DFT results

| Formula | Space group | Functional | Remark | Result |
|---|---|---|---|---|
| Ag2InSnTe4 | I-42m | r2SCAN+rVV10 | - | 400–700 nm absorption cross section per volume of a sphere in water in the small-particle limit 6.9 μm²/μm³; 700–1350 nm absorption cross section per volume of a sphere in water in the small-particle limit 6.5 μm²/μm³ |
| tetragonal AlZn7Y2 | P-4m2 | DFT-r2SCAN | metallic, and in good metals electrons carry most of the heat | bulk modulus divided by modulus of rigidity 2.32; compressional wave velocity 4.68 km/s; transverse sound velocity 2.45 km/s; mean acoustic wave velocity 2.74 km/s; θ_Debye 312 K; minimum phonon thermal conductivity 0.78 W m-1 K-1 |
| KNpCl5 | C2/c | r2SCAN+rVV10 | - | me* at 3° from c 22 m_0 |
| Sc7NCl12 | R-3 | DFT-r2SCAN | - | Sc 3d PDOS at EF (states/eV/Sc atom) 0.42; N 2p PDOS at EF (states/eV/N atom) 0.002; Cl 3p PDOS at EF (states/eV/Cl atom) 0.015 |
| NaRa3PdO6 | R-3c | DFT-r2SCAN | - | average Bader volume per Na atom 8.6 Å^3; average Bader volume per Ra atom 26.6 Å^3; average Bader volume per Pd atom 10.6 Å^3; average Bader volume per O atom 14.6 Å^3 |
| tetragonal TiMnN2 | I41/amd | DFT-r2SCAN | - | total magnetic moment per atom 0.93 μ_B/atom |
| orthorhombic ScAuLa2Te5 | Cmc21 | r2SCAN+rVV10 | - | electric field gradient Vzz at Sc -1.37 ×10²¹ V/m²; Sc-site field-gradient asymmetry parameter 0.64; unsigned quadrupole coupling constant (QCC) of Sc 7.27 MHz; highest Sc NQR frequency 1.49 MHz |
| cubic CuRhNiGe | F-43m | DFT-r2SCAN | - | minimum Ni–Cu interatomic distance 2.52 Å; minimum Ni–Ge interatomic distance 2.52 Å; minimum Rh–Cu interatomic distance 2.52 Å |
| tetragonal Cu2MgSc2 | P4/mbm | DFT-r2SCAN | - | free-carrier plasma frequency 3.90 eV; RMS Fermi velocity 3.13 ×10⁵ m/s; bulk resistivity × electron mean free path 11.4 ×10⁻¹⁶ Ω m²; lowest free-carrier plasma energy 3.41 eV; maximum plasma frequency 4.72 eV; ρλ product along the best axis 8.17 ×10⁻¹⁶ Ω m² |
| triclinic Fe9P8O32 | P-1 | DFT-HSE06 | - | magnitude of the largest Fe magnetic moment within atomic spheres 4.02 μB; magnitude of the largest O magnetic moment within atomic spheres 0.18 μB |
| hexagonal In3Au2 | P63/mmc | DFT-r2SCAN | - | reflection dip wavelength λ_dip 700 nm; reflectivity at the dip 71 % |
| tetragonal GaCo2MnC | P4/mmm | DFT-r2SCAN | - | free-carrier plasma frequency 1.82 eV; RMS Fermi velocity 1.89 ×10⁵ m/s; bulk resistivity × electron mean free path 32.1 ×10⁻¹⁶ Ω m²; lowest free-carrier plasma energy 1.61 eV; maximum plasma frequency 2.18 eV; ρλ product along the best axis 23.5 ×10⁻¹⁶ Ω m² |
| monoclinic CuNaTeSe3 | P21/m | r2SCAN+rVV10 | - | formation energy from the elements -0.37 eV atom⁻¹ |
| tetragonal Al16Ir3Sc4 | P4/mmm | DFT-r2SCAN | - | reflectivity (450 nm) 52 %; reflectivity (550 nm) 54 %; reflectivity (633 nm) 56 %; reflectivity (650 nm) 57 % |
| KMn5Se8 | C2/m | DFT-r2SCAN | - | saturation magnetisation μ_0M_s 0.74 T; spin polarization at the Fermi level 100 % |
| rhombohedral AlAu4Cu2Y | R-3m | DFT-r2SCAN | metallic, and in good metals electrons carry most of the heat | bulk modulus divided by modulus of rigidity 4.42; compressional wave velocity 3.47 km/s; transverse sound velocity 1.45 km/s; mean acoustic wave velocity 1.63 km/s; θ_Debye 188 K; minimum phonon thermal conductivity 0.53 W m-1 K-1 |